Calculations on KCrTe2 in R-3m with r²SCAN+rVV10 yield a net moment of 0.75 μB/atom. With r²SCAN, we obtain for In3Al4P2As5 in Cm a hole mass (harmonic mean over directions) of 0.250 m_e, a shear modulus (Hill average) of 39.05 GPa, a Young's modulus (Hill average) of 98.94 GPa, a Poisson's ratio (Hill average) of 0.267, a Vickers hardness (empirical estimate) of 5.897 GPa and a longitudinal speed of sound in a polycrystal of 5.326 km/s. Calculations on a (10-11) slab of SrMg2As2 in P-3m1 (16.9 Å thin film) with LDA yield an ionization energy of 4.03 eV. With OFR2, we obtain for a neutral vacant Rb site (Va_Rb) in RbNaZnS2 in C2/c (30 atoms per supercell) (remark: doubtful: the moment doesn't fit the electron count, so bands are partly filled on this k-mesh) a net spin moment of the cell of 0.502 μB and a largest spin moment on one atom of 0.030 μB. Calculations on a neutral vacant Ga site (Va_Ga) (site 4 of 5) in Ga5Al2As6Sb in R3m (42-atom cell, μi = μi(pure element)) with HSE06 (remark: doubtful: it includes the strain energy of another functional's geometry) yield a defect formation energy of 3.98 eV. With HISS, we obtain for a (110) slab of SrGeF6 in Fm-3m (14.9 Å thin film) an ionization energy of 10.45 eV. Calculations on a (100) slab of ZrNi2Si2 in I4/mmm (5.6 Å thin film) with SevenNet-l3i5 (machine-learned potential) yield a surface energy of 1.77 J/m2. With PBEsol, we obtain for CoNiSi4 in Pmmn a volume of 12.6 Å³/atom. With HSE06, we obtain for a thin (0001)-oriented layer of Cu2Sn3 (roughly 13 Å in thickness, outermost Sn sites occupied by Al) (remark: doubtful) a density of states within about 0.2 eV of the Fermi level of 0.444 states/eV per atom. Calculations on Mg2HgZn2Te5 in Imm2 with DD-r²SCANH yield a calculated widest gap near the Fermi level of 2.066 eV and a calculated gap between filled and empty levels of 2.066 eV. With TM, we obtain for a (110) slab of AcOH in F-43m (10.3 Å thin film) an ionization energy of 4.11 eV. With r²SCAN+D3(BJ)-ATM, we obtain for a (110) slab of Ti5In4Ga in P4/mmm (8.3 Å thin film) a density of states within about 0.2 eV of the Fermi level of 1.092 states/eV per atom. With HSEsol, we obtain for Nb-site Ta (Ta_Nb) (site 1 of 5) in TiNb10 in C2/m (1 of 30 replaced) a density of states within about 0.4 eV of the Fermi level of 1.200 states/eV per atom. Calculations on CsLaTe2 in R-3m with BEEF-vdW yield a hole mass (harmonic mean over directions) of 0.552 m_e. Calculations on SrAl2S4 in Cccm with r²SCAN yield a lattice constant a of 5.937 Å, a lattice constant b of 10.55 Å and a lattice constant c of 10.59 Å. With r²SCAN+rVV10, we obtain for Sn substituting for Sb in CoNi2Sb in P4/mmm (25% Sn) a density of states within about 0.4 eV of the Fermi level of 0.866 states/eV per atom. With PBEsol, we obtain for C-site Si (Si_C) (6-fold site) in Al8C3N4 in R-3m (1 of 9 replaced) a substitution energy of 2.74 eV. With r²SCAN+D3(BJ), we obtain for Bi-site Si (Si_Bi) (next to 3 Bi) in sulphotsumoite (Bi3Te2S) (1 of 18 replaced) (remark: doubtful: the moment doesn't fit the electron count, so bands are partly filled on this k-mesh) a net spin moment of the cell of 0.556 μB and a largest spin moment on one atom of 0.098 μB. Calculations on a (110) slab of M-type GdTaO4 (4.8 Å thin film) with r²SCAN yield a largest spin moment on one atom of 6.879 μB. Calculations on Pd2Sn3 in P6_3/mmc with r²SCAN yield a volume of 21.5 Å³/atom. With RS-DDH, we obtain for GaAl3N3P in Cm a calculated widest gap near the Fermi level of 1.288 eV and a calculated gap between filled and empty levels of 1.288 eV. With HSE06, we obtain for ScGa3Al2P6 in C222 an energy of formation of -0.64 eV/atom. Calculations on the (11-20) surface of Co3Ag2Cu2 in R3m (6.5 Å film) with PBEsol yield a work function of 4.40 eV. With r²SCAN, we obtain for a (10-11) slab of α-B in R-3m (4.0 Å thin film) a surface energy of 2.40 J/m2.